Calculated properties

At the r2SCAN level, CaMg(SO₄)₂ [P3̄m1, trigonal] (remark: has imaginary modes; without LO-TO splitting) shows a highest optical phonon frequency at Γ of 1215 1/cm.
According to r²SCAN + spin-orbit coupling, p-type conduction in Be₂SnGeAs₄ [I4̄, tetragonal] (remark: The undoped crystal's own electrons and holes change the coefficient by 10 μV/K or more up to 10¹⁸ per cm³ at 900 K, and the second set's often at heavier doping and lower temperature too. Those values hang on the gap, and on giving electrons and holes the same relaxation time. r2SCAN usually makes a gap too narrow. HSE06 gives these bands a gap of 1.19 eV) has an absolute Seebeck coefficient S(T = 600 K) at doping level N = 1e+18 cm⁻³ of 529 μV/K, an absolute Seebeck coefficient S(T = 600 K) at doping level N = 1e+19 cm⁻³ of 337 μV/K, an absolute Seebeck coefficient S(T = 600 K) at doping level N = 1e+20 cm⁻³ of 171 μV/K and an absolute Seebeck coefficient S(T = 600 K) at doping level N = 1e+21 cm⁻³ of 67 μV/K.
At the r²SCAN+rVV10 level, GdAgSe₂ [I4₁md, tetragonal] shows an E_form of -1.37 eV per atom.
At the r2SCAN level, dolomite CaMg(CO3)2 [R-3] shows a vibrational Helmholtz free energy at 50 K of 106 meV per atom, a vibrational Helmholtz free energy at 100 K of 105 meV per atom, a vibrational Helmholtz free energy at 200 K of 98 meV per atom, a vibrational Helmholtz free energy at 298 K of 85 meV per atom, a vibrational Helmholtz free energy at 600 K of 16 meV per atom and a vibrational Helmholtz free energy at 1000 K of -125 meV per atom.
At the r2SCAN level, Li₄BiRhO₆ [C2, monoclinic] shows a vibrational Helmholtz free energy at 50 K of 63 meV per atom, a vibrational Helmholtz free energy at 100 K of 62 meV per atom, a vibrational Helmholtz free energy at 200 K of 54 meV per atom, a vibrational Helmholtz free energy at 298 K of 38 meV per atom, a vibrational Helmholtz free energy at 600 K of -46 meV per atom and a vibrational Helmholtz free energy at 1000 K of -215 meV per atom.
At the r2SCAN level, Cu₄SnP₁₀ [R3m, rhombohedral] (at T = 600 K) shows a κL along a of 1.2 W/(m·K), a lattice thermal conductivity along the b axis of 1.2 W/(m·K) and a lattice thermal conductivity κl in the c direction of 1.4 W/(m·K).
According to r2SCAN, ScAsO₃ [R3m, rhombohedral] (at T = 600 K) has a κL of 5.5 W/(m·K), a lattice thermal conductivity κl in the absence of isotopic disorder of 5.5 W/(m·K), a lattice thermal conductivity including grain-boundary scattering (100 nm grains) of 3.6 W/(m·K), a thermal diffusivity due to phonons of 2.1 mm²/s, an isochoric heat capacity per unit volume of 2.64 MJ/(m³ K) and a heat-capacity-weighted anharmonic linewidth (% of frequency) of 4.6.
At the HSE06 + spin-orbit coupling level, p-type conduction in Ca₂MgBiN [P4/mmm, tetragonal] shows an absolute Seebeck coefficient S(T = 600 K) at doping level N = 1e+18 cm⁻³ of 14 μV/K, an absolute Seebeck coefficient S(T = 600 K) at doping level N = 1e+19 cm⁻³ of 26 μV/K, an absolute Seebeck coefficient S(T = 600 K) at doping level N = 1e+20 cm⁻³ of 65 μV/K and an absolute Seebeck coefficient S(T = 600 K) at doping level N = 1e+21 cm⁻³ of 34 μV/K.